SiO2(101) surface (α-cristobalite) bearing 4.9 OH/nm² as single silanols, reaction O-Mo(NtBu)2(NMe2)* + H2O → O-Mo(NtBu)(NHtBu)(NMe2)(OH)* (addition across a double bond; following O-H* + Mo(NtBu)2(NMe2)2 → O-Mo(NtBu)2(NMe2)* + HNMe2; the grafted Mo is bonded to one O of the surface), lateral cell area of 1.63 nm²
functional: r2SCAN+rVV10
zero-point energy correction to the activation energy from the adsorbed state: -0.09 eV
zero-point vibrational energy (ZPVE) correction to the TS energy, relative to the separated reactants: -0.04 eV
zero-point correction to E_ads before reaction: 0.06 eV
ΔZPE of reaction (separated reactants → product): 0.12 eV

(110)-oriented silicon in which every top surface atom carries one H atom, etch step (*Si)(*SiH)2SiF + H2O(g) → (*Si)(*SiH)SiF(OH) + *SiH2 (H2O breaking the Si-Si chain bond), 1.25 nm² slab model
functional: r2SCAN+rVV10
ZPE correction to the activation energy from the adsorbed state: -0.12 eV
zero-point vibrational energy (ZPVE) contribution to the transition state energy relative to isolated reactants: -0.07 eV
ΔZPE for reactant adsorption: 0.05 eV
ΔZPE of reaction, from isolated reactants to product: 0.03 eV